DFT results

When WNbTe4 [P-3m1, trigonal] is calculated with LDA (remark: doubtful), the electronic density of states near the Fermi level (within about 0.4 eV) is 0.443 states/eV per atom.
We ran LDA on MoVSSeTe2 [P3m1, trigonal] and found that its electronic density of states near the Fermi level (within about 0.4 eV) is 0.412 states/eV per atom, its spin polarisation near the Fermi level is -15.39 % and its largest single-site spin moment (m_max) is 0.529 μB.
We ran GFN1-xTB (tight binding) on MoW2NbS8 [Pmm2, orthorhombic] ((010) in-plane biaxial strain of +2%, no out-of-plane cell relaxation) and found that its electronic density of states near the Fermi level (within about 0.4 eV) is 0.312 states/eV per atom, its energy relative to the unstrained structure is 8.509 meV atom⁻¹ and its average in-plane stress (tensile positive) is 3.641 GPa.
We ran optB88-vdW on Mo3WHf2N6 [P3m1, trigonal] ((0001)-plane biaxial strain: -2.25%) and found that its electronic density of states near the Fermi level (within about 0.4 eV) is 0.339 states/eV per atom.
When La2Ru6SiGe3 [P-6m2] is calculated with r2SCAN, the electronic density of states near the Fermi level (within about 0.4 eV) is 0.826 states/eV per atom.
When HfMoCN [P-6] (at 12 GPa) is calculated with PBEsol, the electronic density of states near the Fermi level (within about 0.4 eV) is 0.305 states/eV per atom.
When As [C2/m] is calculated with PBE+D3, the electronic density of states near the Fermi level (within about 0.4 eV) is 0.385 states/eV per atom, the isotropic shear modulus μ (Hill approximation) is 40.29 GPa, the Young's modulus E in the Hill approximation is 103.7 GPa and the Voigt-Reuss-Hill Poisson ratio ν_VRH is 0.287. When As (R-3m) is measured, the Young's modulus is 75.8 GPa.
We ran PBEsol on Ti4MgO8 [R-3m, rhombohedral] ((0001)-plane biaxial strain: +1.5%) and found that its electronic density of states near the Fermi level (within about 0.4 eV) is 0.328 states/eV per atom, its energy relative to the unstrained structure is 4.899 meV atom⁻¹ and its average in-plane stress (tensile positive) is 4.757 GPa.
When NiAsSe [P213] (at 4 GPa) is calculated with rSCAN, the electronic density of states near the Fermi level (within about 0.4 eV) is 0.459 states/eV per atom.
We ran r2SCAN on Fe6Co5Ni [Pmmm] and found that its electronic density of states near the Fermi level (within about 0.4 eV) is 0.546 states/eV per atom, its spin polarisation near the Fermi level is -52.76 % and its largest single-site spin moment (m_max) is 3.099 μB.
When VWSe2Te2 [P3m1, trigonal] is calculated with PBE, the electronic density of states near the Fermi level (within about 0.4 eV) is 0.302 states/eV per atom, the spin polarisation near the Fermi level is -23.92 % and the largest single-site spin moment (m_max) is 1.222 μB.
We ran LDA on AlV3C2 [P63/mmc, hexagonal] and found that its electronic density of states near the Fermi level (within about 0.4 eV) is 0.505 states/eV per atom.
We ran LDA (VWN) on CaMgPt6O8 [Pm-3] and found that its electronic density of states near the Fermi level (within about 0.4 eV) is 0.217 states/eV per atom.
We ran PBEsol on NbHf2TiO8 [Cmmm, orthorhombic] (remark: doubtful) and found that its electronic density of states near the Fermi level (within about 0.4 eV) is 0.312 states/eV per atom and its spin polarisation near the Fermi level is 51.18 %.
When Ni3SSe2 [Cmcm, orthorhombic] is calculated with PBE, the electronic density of states near the Fermi level (within about 0.4 eV) is 1.047 states/eV per atom.
We ran PBEsol on Sn4AgAu3 [Pmma, orthorhombic] (constrained to the Au3CuSn4 lattice) and found that its electronic density of states near the Fermi level (within about 0.4 eV) is 0.354 states/eV per atom.